When Ca2 Ga1 Mg3 (R-3m) is calculated with HSE06, the electronic density of states near the Fermi level (within about 0.4 eV) is 0.500 states/eV per atom.

We ran HSE06 on Mo at the Sn position in A15 V3Sn (1 of 8 replaced) and found that its electronic density of states near the Fermi level (within about 0.4 eV) is 0.799 states/eV per atom.

When Mg at the In position (next to 5 Te) in In4 S1 Se2 Te3 (Cm) (1 of 12 replaced) is calculated with rMS-RPBEl, the electronic density of states near the Fermi level (within about 0.4 eV) is 0.232 states/eV per atom.

When Mg at the Ti position in C5 Nb1 Ta2 Ti2 (R-3m) (1 of 8 replaced) is calculated with r2SCAN+D3(BJ)-ATM, the electronic density of states near the Fermi level (within about 0.4 eV) is 0.260 states/eV per atom.